DFT results

According to BEEF-vdW, Ce(Ta) (site 2 of 2) in 6R-tantalum disulfide in R3m, rhombohedral (1 in every 8 substituted) has an electronic density of states near the Fermi level (within about 0.4 eV) of 0.610 states/eV per atom.

According to r²SCAN+SOC, AlRh3La2 in R-3m, rhombohedral has an electronic density of states near the Fermi level (within about 0.4 eV) of 0.411 states/eV per atom.

At the r²SCAN+D4 level, CaZn in Cmcm shows an electronic density of states near the Fermi level (within about 0.4 eV) of 0.717 states/eV per atom.

According to HSE06, Fe(Ag) in AgNCO in R-3, rhombohedral (1 in every 6 substituted) has a calculated max. energy gap near EF of 2.339 eV, a calculated energy gap between occupied and unoccupied states of 2.339 eV, a net spin magnetic moment per cell of 3 μ_B and a largest atomic spin magnetic moment of 2.914 μ_B.

At the PBEsol level, HgScRbBr6 (11-20) in P312, trigonal (t_film = 3.5 Å) shows an IP of 6.6 eV.

At the HSE06+SOC level, RbCs2OCl in Cmcm, orthorhombic shows a calculated max. energy gap near EF of 2.300 eV and a calculated energy gap between occupied and unoccupied states of 2.300 eV.

At the vdW-DF-cx level, In(Si) (13-fold site) in Zr5Si4 in P63/mcm, hexagonal (1 in every 16 substituted) (remark: doubtful: it includes the strain energy of another functional's geometry) shows a substitution energy of 1.4 eV.

At the HSE06 level, La3GeN (100) in P4/mbm, tetragonal (t_film = 10.5 Å) shows an electronic density of states near the Fermi level (within about 0.2 eV) of 0.634 states/eV per atom.

According to OFR2, FePtPdNi5 in P4/mmm has an electronic density of states near the Fermi level (within about 0.4 eV) of 1.049 states/eV per atom, a spin polarization near the Fermi level of -47.74 % and a largest atomic spin magnetic moment of 2.919 μ_B.

According to r²SCAN, AlFrPo2 (001) in C2/c, monoclinic (t_film = 12.3 Å) has an E_vac − E_CBM of 2.8 eV.

At the PET-OMat-S (machine-learned potential) level, MgZn2-type Re2Lu (10-10) (t_film = 9.2 Å) shows a surface energy γ of 2.2 J/m2.

At the PBEsol level, RhKS2 in C2/m, monoclinic shows a Voigt–Reuss–Hill shear modulus of 37.59 GPa, a Young's modulus E in the Hill approximation of 96.09 GPa, an elastic constant C11 of 140.6 GPa, an elastic constant C12 of 53.42 GPa, an elastic constant C13 of 39.45 GPa and an elastic constant C33 of 111.0 GPa.